First-principles data

With r2SCAN+rVV10, we obtain for the reaction MoO2Cl2 → MoO2Cl* + Cl* at a full inhibitor layer of methanethiol (bound by MeSH → CH3S* + ½ H2; 6.2 per nm²) on pristine TiN(100) (1.78 nm² surface unit cell) (remark: other bonds change too) a Bader charge of the reacting Ti atom at the transition state of 1.91 e, a Bader charge of the reacting Mo atom at the transition state of 2.30 e and a Bader charge of the reacting Cl atom at the transition state of -0.68 e. Calculations on the reaction RuO4 → RuO3* + O* at a full inhibitor layer of octylphosphonic acid (bound by OctPO3H2 → PC8H18O3* + ½ H2; 5.7 per nm²), less one molecule per cell, on clean (0001) facet of Ru (1.57 nm² supercell, gas pressure 10 Pa) with transition-state theory on r2SCAN+rVV10 (remark: not checked against measurements; a structure isn't fully relaxed; from a constrained structure, not a true saddle; other bonds change too; the reference layer relaxed to a lower form; the top may be a constrained point on the way into the layer; with estimated vibrations) yield a log10 of the reverse rate constant in s⁻¹ (250 °C) of -9.0 and a log10 of the reaction probability per collision (250 °C) of 0.0. With transition-state theory on rev-vdW-DF2//r2SCAN+rVV10, we obtain for the reaction [C3H7O]* + Hf(NMe2)4 → NMe2* + [C3H7O]Hf(NMe2)3 (Hf(NMe2)4 = tetrakis(dimethylamido)hafnium) at a full inhibitor layer of isopropanol (bound by iPrOH + OH* → C3H7O* + H2O; 5.0 per nm²) on amorphous HfO2 with 6.7 OH/nm² (1.19 nm² supercell, gas pressure 10 Pa) (remark: not checked against measurements; from a constrained structure, not a true saddle; one patch of a glass that a learned potential made; the separated products may be too high; the top may be a constrained point on the way into the layer; with estimated vibrations) a log10 of the net rate per site in s⁻¹, ignoring competing reactions (150 °C) of -33.2, a log10 of the net rate per site in s⁻¹, ignoring competing reactions (250 °C) of -28.4 and a log10 of the net rate per site in s⁻¹, ignoring competing reactions (350 °C) of -25.0. With transition-state theory on r2SCAN+rVV10, we obtain for HfCl4 adsorbed on a full inhibitor layer of (dimethylamino)dimethyl(3,3,3-trifluoropropyl)silane (bound by SiMe2(C2H4CF3)(NMe2) + H* → SiC5H10F3* + C2H7N; 2.1 per nm²) on amorphous SiO2 with 4.1 OH per nm² (1.45 nm² cell) (remark: not checked against measurements; one patch of a glass that a learned potential made; the slab has a lower form; with estimated vibrations) a Arrhenius activation energy of molecular desorption (250 °C) of 0.68 eV, a log10 of the prefactor of molecular desorption in s⁻¹ (250 °C) of 17.3, a log10 of the rate constant of molecular desorption in s⁻¹ (150 °C) of 9.2, a log10 of the rate constant of molecular desorption in s⁻¹ (250 °C) of 10.8 and a log10 of the rate constant of molecular desorption in s⁻¹ (350 °C) of 11.8. Calculations on the reaction SiH3(NSi2H6) → SiH2(NSi2H6)* + H* at a full inhibitor layer of aniline (bound by aniline → C6H6N* + ½ H2; 2.7 per nm²) on clean (110) facet of W (1.48 nm² surface unit cell) with r2SCAN+rVV10 (remark: not checked against measurements; the inhibitors move aside, over an unknown barrier) yield a reaction energy (from the separated reactants to the adsorbed products) of -2.54 eV. With r2SCAN+rVV10, we obtain for the reaction RuO4 → RuO3* + O* at a full inhibitor layer of 1-octanethiol (bound by OctSH → C8H17S* + ½ H2; 6.1 per nm²), less one molecule per cell, on clean (111) facet of Cu (1.48 nm² surface unit cell) (remark: an unconfirmed saddle; its electronic state is in doubt) a reacting Ru-O distance at the transition state of 2.44 Å, a reacting Ru-Cu distance at the transition state of 3.27 Å and a reacting O-Cu distance at the transition state of 1.98 Å. Calculations on the reaction C2H5O* → C2H5* + O* at a full inhibitor layer of ethanol (bound by EtOH → C2H5O* + ½ H2; 5.9 per nm²) on bare Mo(110) (1.54 nm² cell) with transition-state theory on r2SCAN+rVV10 (remark: this method missed its lab check on layers' densities and losses; the loss may only thin the layer; the product can fall back, so it assumes a further step that takes 1 s; the products may lie far above their lowest places; the reference surface relaxed to a lower form; the top and products are at different molecules of the layer; with estimated vibrations) yield a log10 of the net rate per site in s⁻¹, ignoring competing reactions (150 °C) of 3.8, a log10 of the net rate per site in s⁻¹, ignoring competing reactions (250 °C) of 5.6, a log10 of the net rate per site in s⁻¹, ignoring competing reactions (350 °C) of 6.8 and a log10 of the net rate per site in s⁻¹, ignoring competing reactions (450 °C) of 6.4.